First-principles data

gas-phase reaction Si(NEtMe)(OMe)3 → Si(NEtMe)(OMe)2 + OMe
functional: PBE0-D3(BJ)
Si-O bond length to the leaving ligand in the reactant: 1.637 angstrom
summed Wiberg-Mayer bond order to the departing ligand: 0.75
relaxed bond stiffness (inverse compliance) of the bond being cleaved: 466 N/m
atoms-in-molecules (AIM) charge on the leaving ligand in the reactant: -0.83 e
electronic dissociation energy to unrelaxed fragments: 510 kJ mol⁻¹

gas-phase reaction Si(OMe)3(OiPr) → Si(OMe)3 + OiPr
functional: PBE0-D3(BJ)
Si-O bond length to the leaving ligand in the reactant: 1.622 angstrom
summed Wiberg-Mayer bond order to the departing ligand: 0.78
relaxed bond stiffness (inverse compliance) of the bond being cleaved: 501 N/m
atoms-in-molecules (AIM) charge on the leaving ligand in the reactant: -0.81 e
electronic dissociation energy to unrelaxed fragments: 522 kJ mol⁻¹

the gas-phase reaction SiMe3(OMe) → SiMe3 + OMe
functional: PBE0-D3(BJ)
Si-O bond length to the leaving ligand in the reactant: 1.656 angstrom
summed Wiberg-Mayer bond order to the departing ligand: 0.77
relaxed bond stiffness (inverse compliance) of the bond being cleaved: 433 N/m
atoms-in-molecules (AIM) charge on the leaving ligand in the reactant: -0.84 e
electronic dissociation energy to unrelaxed fragments: 480 kJ mol⁻¹

gas-phase reaction SiCl2(OiPr)2 → SiCl2(OiPr) + OiPr
functional: PBE0-D3(BJ)
Si-O bond length to the leaving ligand in the reactant: 1.604 angstrom
summed Wiberg-Mayer bond order to the departing ligand: 0.82
relaxed bond stiffness (inverse compliance) of the bond being cleaved: 542 N/m
atoms-in-molecules (AIM) charge on the leaving ligand in the reactant: -0.79 e
electronic dissociation energy to unrelaxed fragments: 501 kJ mol⁻¹

the gas-phase reaction Si(OMe)3(OtBu) → Si(OMe)2(OtBu) + OMe
functional: PBE0-D3(BJ)
Si-O bond length to the leaving ligand in the reactant: 1.628 angstrom
summed Wiberg-Mayer bond order to the departing ligand: 0.76
relaxed bond stiffness (inverse compliance) of the bond being cleaved: 487 N/m
atoms-in-molecules (AIM) charge on the leaving ligand in the reactant: -0.82 e
electronic dissociation energy to unrelaxed fragments: 514 kJ mol⁻¹

gas-phase reaction Si(OMe)3(Me-amd) → Si(OMe)2(Me-amd) + OMe, Me-amd: N,N'-dimethylacetamidinato
functional: PBE0-D3(BJ)
Si-O bond length to the leaving ligand in the reactant: 1.638 angstrom
summed Wiberg-Mayer bond order to the departing ligand: 0.74
relaxed bond stiffness (inverse compliance) of the bond being cleaved: 457 N/m
atoms-in-molecules (AIM) charge on the leaving ligand in the reactant: -0.82 e
electronic dissociation energy to unrelaxed fragments: 519 kJ mol⁻¹

the gas-phase reaction SiH3(OMe) → SiH3 + OMe
functional: PBE0-D3(BJ)
Si-O bond length to the leaving ligand in the reactant: 1.642 angstrom
summed Wiberg-Mayer bond order to the departing ligand: 0.79
relaxed bond stiffness (inverse compliance) of the bond being cleaved: 468 N/m
atoms-in-molecules (AIM) charge on the leaving ligand in the reactant: -0.82 e
electronic dissociation energy to unrelaxed fragments: 455 kJ mol⁻¹